Computed values

+6.5%-strained iridium (111) surface with adsorbed O atoms | HSE06 (our DFT code, free layers: 2, k points: 16, layers: 4) | O adsorption energy at 1/4 ML: -2.57 eV | change in work function at 1/4 ML: 0.14 eV
+0.7%-strained yttrium (0001) surface with adsorbed O atoms | the mean of r2SCAN and BEEF-vdW | O adsorption energy at 1/4 ML: -6.39 eV | energy of swapping the top two layers under oxygen: 0.00 eV/atom
O* on the Pd(111)-supported Ir monolayer with -3% applied strain | BEEF-vdW (Quantum ESPRESSO, free layers: 2, k points: 12, layers: 4) | O adsorption energy at 1/4 ML: -1.96 eV | O adsorption energy from 1/4 to 1/2 ML: -1.46 eV